scalar-relativistic CCSD(T) run on an isolated pair of neutral Ru and W atoms, lowest electronic state found, head-on collision, by centre-of-mass energy (remark: not checked against measurements; lacks spin-orbit coupling, which matters here) finished: closest-approach distance at 1 eV = 1.648 Å, closest-approach distance at 3 eV = 1.604 Å, closest-approach distance at 10 eV = 1.505 Å, closest-approach distance at 30 eV = 1.358 Å
scalar-relativistic MP2 run on free pair of neutral vanadium and lanthanum atoms, lowest-energy electronic solution found, head-on encounter, energy as E_CM (remark: not checked against measurements; far from CCSD(T), as second order isn't enough) finished: closest-approach distance at 10 eV = 1.519 Å, closest-approach distance at 30 eV = 1.340 Å
scalar-relativistic CCSD(T) run on free pair of neutral boron and technetium atoms, lowest-energy electronic solution found, head-on encounter, energy as E_CM (remark: not checked against measurements) finished: closest-approach distance at 1 eV = 1.348 Å, closest-approach distance at 3 eV = 1.293 Å, closest-approach distance at 10 eV = 1.173 Å, closest-approach distance at 30 eV = 1.009 Å, closest-approach distance at 100 eV = 0.786 Å, closest-approach distance at 300 eV = 0.578 Å
scalar-relativistic MP2 run on free pair of neutral phosphorus and palladium atoms, lowest-energy electronic solution found, head-on encounter, energy as E_CM (remark: not checked against measurements) finished: closest-approach distance at 1000 eV = 0.541 Å, closest-approach distance at 3000 eV = 0.3697 Å
scalar-relativistic LDA run on free pair of neutral magnesium and hafnium atoms, lowest-energy electronic solution found, head-on encounter, energy as E_CM (remark: not checked against measurements; lacks spin-orbit coupling, which matters here) finished: closest-approach distance at 1 eV = 2.184 Å, closest-approach distance at 3 eV = 1.976 Å, closest-approach distance at 10 eV = 1.609 Å, closest-approach distance at 30 eV = 1.310 Å, closest-approach distance at 100 eV = 1.010 Å
scalar-relativistic r2SCAN run on an isolated pair of neutral Ar and Ge atoms, lowest electronic state found, head-on collision, by centre-of-mass energy (remark: not checked against measurements) finished: closest-approach distance at 1 eV = 2.132 Å, closest-approach distance at 3 eV = 1.873 Å, closest-approach distance at 10 eV = 1.573 Å, closest-approach distance at 30 eV = 1.300 Å, closest-approach distance at 100 eV = 0.999 Å, closest-approach distance at 300 eV = 0.735 Å
scalar-relativistic MP2 run on free pair of neutral cesium and lutetium atoms, lowest-energy electronic solution found, head-on encounter, energy as E_CM (remark: not checked against measurements; less sure, as one determinant describes the pair poorly) finished: closest-approach distance at 3 eV = 2.351 Å
scalar-relativistic LDA run on an isolated pair of neutral Sb and Hg atoms, lowest electronic state found, head-on collision, by centre-of-mass energy (remark: not checked against measurements) finished: closest-approach distance at 1000 eV = 0.770 Å, closest-approach distance at 3000 eV = 0.567 Å